At the ωB97X-D3(BJ) level, the gas-phase reaction CH3CH2SH + Si(O)(OSiH3)3 → CH2CH2SH + Si(OH)(OSiH3)3 (second reactant: a molecular model of a non-bridging oxygen, which is an Si-O radical; surface modeled: silica) shows a d(O–H) of the new bond in the second product of 0.96 Å, a second-product Mayer bond order for the newly created O–H bond of 0.93 and a Hirshfeld net atomic charge on the oxygen atom at the site of reaction in the second product of -0.31 e. According to ωB97X-D3(BJ), the reactant complex of the gas-phase oxidative addition Rh(acac) + H2O → RhH(acac)(OH) (triplet; acac: acetylacetonate) has a r(O–H) of the scissile bond of 0.97 Å, an O-H Mayer bond order (bond broken by the reaction) of 0.96, a Rh–O distance (bond formed in the reaction) of 2.31 Å, a MBO of the Rh–O bond that forms in the reaction of 0.27, a Rh–H distance (bond formed in the reaction) of 2.50 Å and a MBO of the Rh–H bond that forms in the reaction of 0.00. According to ωB97X-D3(BJ), the transition state of the gas-phase oxidative addition Rh(acac) + CH3OH → RhH(CH3O)(acac) (singlet path; acac: acetylacetonate) has a breaking O–H bond length of 1.37 Å, a Mayer bond order of the scissile oxygen–hydrogen bond of 0.35, a distance between the Rh and O atoms of the bond being made of 2.04 Å, a Mayer bond order (MBO) of the Rh–O bond being formed of 0.48, a distance between the Rh and H atoms of the bond being made of 1.57 Å and a Mayer bond order (MBO) of the Rh–H bond being formed of 0.65. According to ωB97X-D3(BJ), TS(Co(CO)3 + H2O → CoH(OH)(CO)3, gas-phase oxidative addition) (on the doublet potential energy surface) has a breaking O–H bond length of 1.47 Å, a Mayer bond order of the scissile oxygen–hydrogen bond of 0.33, a distance between the Co and O atoms of the bond being made of 1.93 Å, a Mayer bond order (MBO) of the Co–O bond being formed of 0.59, a distance between the Co and H atoms of the bond being made of 1.47 Å and a Mayer bond order (MBO) of the Co–H bond being formed of 0.58. According to ωB97X-D3(BJ), the oxidative addition of H2O to Ir(acac)(CO) to form IrH(acac)(OH)(CO) in the gas phase (acac: acetylacetonate) has a d(O–H) of the broken bond in the product of 2.88 Å, a Mayer bond order (MBO) of the cleaved O–H bond in the product of 0.03, a length of the newly formed Ir–O bond in the product of 1.95 Å, a Mayer bond index for the Ir-O bond formed in the product of 0.94, a length of the newly formed Ir–H bond in the product of 1.53 Å and a Mayer bond index for the Ir-H bond formed in the product of 0.97. According to ωB97X-D3(BJ), the transition state of the gas-phase oxidative addition Pt(CH3)2(cod) + CH3OH → PtH(CH3O)(CH3)2(cod) (singlet path; cod: 1,5-cyclooctadiene) has a breaking O–H bond length of 1.64 Å, a Mayer bond order of the scissile oxygen–hydrogen bond of 0.21, a distance between the Pt and O atoms of the bond being made of 2.12 Å, a Mayer bond order (MBO) of the Pt–O bond being formed of 0.43, a distance between the Pt and H atoms of the bond being made of 1.53 Å and a Mayer bond order (MBO) of the Pt–H bond being formed of 0.79. According to ωB97X-D3(BJ), the gas-phase oxidative addition of CH3OH to Rh(acac) to form RhH(CH3O)(acac) (acac: acetylacetonate) has a length of the oxygen–hydrogen bond that reacts in the second reactant of 0.96 Å, a BO_Mayer(O–H) of the reacting bond in reactant 2 of 0.98 and a q_Hirshfeld(O) in reactant 2 of -0.26 e. According to ωB97X-D3(BJ), the gas-phase oxidative addition of H2O to Ni(PF3)3 to form NiH(OH)(PF3)3 (remark: a species has a lower, rearranged form) has a d(O–H) of the broken bond in the product of 3.33 Å, a Mayer bond order (MBO) of the cleaved O–H bond in the product of 0.05, a length of the newly formed Ni–O bond in the product of 1.89 Å, a Mayer bond index for the Ni-O bond formed in the product of 0.75, a length of the newly formed Ni–H bond in the product of 1.45 Å and a Mayer bond index for the Ni-H bond formed in the product of 0.77. At the ωB97X-D3(BJ) level, the gas-phase oxidative addition of H2O to Rh(Me-amd)(CO) to give RhH(Me-amd)(OH)(CO) (Me-amd: N,N'-dimethylacetamidinate) shows a d(O–H) of the broken bond in the product of 2.79 Å, a Mayer bond order (MBO) of the cleaved O–H bond in the product of 0.00, a length of the newly formed Rh–O bond in the product of 1.95 Å, a Mayer bond index for the Rh-O bond formed in the product of 0.86, a length of the newly formed Rh–H bond in the product of 1.50 Å and a Mayer bond index for the Rh-H bond formed in the product of 0.95. According to ωB97X-D3(BJ), the transition state of the gas-phase oxidative addition MoCp2 + H2O → MoHCp2(OH) (via the spin-triplet route) has a breaking O–H bond length of 1.62 Å, a Mayer bond order of the scissile oxygen–hydrogen bond of 0.20, a distance between the Mo and O atoms of the bond being made of 2.48 Å, a Mayer bond order (MBO) of the Mo–O bond being formed of 0.46, a distance between the Mo and H atoms of the bond being made of 1.69 Å and a Mayer bond order (MBO) of the Mo–H bond being formed of 0.68. At the ωB97X-D3(BJ) level, the gas-phase reaction Si(CH3)3(N(CH3)2) + Si(O)(OSiH3)3 → Si(CH2)(CH3)2(N(CH3)2) + Si(OH)(OSiH3)3 (second reactant: a molecular model of a non-bridging oxygen, which is an Si-O radical; surface modeled: silica) shows a d(O–H) of the new bond in the second product of 0.96 Å, a second-product Mayer bond order for the newly created O–H bond of 0.93 and a Hirshfeld net atomic charge on the oxygen atom at the site of reaction in the second product of -0.31 e. According to ωB97X-D3(BJ), the gas-phase abstraction NbH3Cp2 + OH → NbH2Cp2 + H2O has a d(O–H) of the new bond in the second product of 0.96 Å, a second-product Mayer bond order for the newly created O–H bond of 1.00 and a partial atomic charge of oxygen in the second product (Hirshfeld method) of -0.33 e. According to ωB97X-D3(BJ), the gas-phase oxidative addition RhCp(CO) + CH3OH → RhH(CH3O)Cp(CO) has a d(O–H) of the broken bond in the product of 2.48 Å, a Mayer bond order (MBO) of the cleaved O–H bond in the product of 0.00, a length of the newly formed Rh–O bond in the product of 1.99 Å, a Mayer bond index for the Rh-O bond formed in the product of 0.72, a length of the newly formed Rh–H bond in the product of 1.54 Å and a Mayer bond index for the Rh-H bond formed in the product of 0.87. According to ωB97X-D3(BJ), the transition state of the gas-phase oxidative addition Ir(MeCp) + CH3OH → IrH(CH3O)(MeCp) (triplet path) has a breaking O–H bond length of 1.32 Å, a Mayer bond order of the scissile oxygen–hydrogen bond of 0.38, a distance between the Ir and O atoms of the bond being made of 2.05 Å, a Mayer bond order (MBO) of the Ir–O bond being formed of 0.54, a distance between the Ir and H atoms of the bond being made of 1.69 Å and a Mayer bond order (MBO) of the Ir–H bond being formed of 0.60. According to ωB97X-D3(BJ), the gas-phase oxidative addition Ru(C2H5)Cp(CO) + H2O → RuH(C2H5)Cp(OH)(CO) (remark: a species has a lower, rearranged form) has a d(O–H) of the broken bond in the product of 3.31 Å, a Mayer bond order (MBO) of the cleaved O–H bond in the product of 0.00, a length of the newly formed Ru–O bond in the product of 2.02 Å, a Mayer bond index for the Ru-O bond formed in the product of 0.83, a length of the newly formed Ru–H bond in the product of 1.56 Å and a Mayer bond index for the Ru-H bond formed in the product of 0.78. According to ωB97X-D3(BJ), the reactant complex of the gas-phase oxidative addition Ir(C2H4)Cp + CH3OH → IrH(C2H4)(CH3O)Cp (singlet spin state) has a r(O–H) of the scissile bond of 0.97 Å, an O-H Mayer bond order (bond broken by the reaction) of 0.94, an Ir–O distance (bond formed in the reaction) of 2.20 Å, a MBO of the Ir–O bond that forms in the reaction of 0.30, an Ir–H distance (bond formed in the reaction) of 2.64 Å and a MBO of the Ir–H bond that forms in the reaction of 0.00.